Simulation summary

| formula | system | theory | remark | d(O–Si) [angstrom] | surface–adsorbate O–In bond length [angstrom] | H···A contact length of the accepted hydrogen bond (D = O) [angstrom] |
|---|---|---|---|---|---|---|
| α-quartz SiO₂(10-10) with 7.6 vicinal ≡Si-OH per nm² | surface O atom (bonded to Si, and to In of the adsorbate; accepting an H bond from O; 0.3 Å below the adsorbate-free surface's top heavy atom) beside the adsorbed product of the step O-H* + InMe3 → O-InMe2* + CH4, adsorbate coverage of 0.76 per nm² | r²SCAN+rVV10 | the product may have lower forms | 1.59 | 2.14 | 1.59 |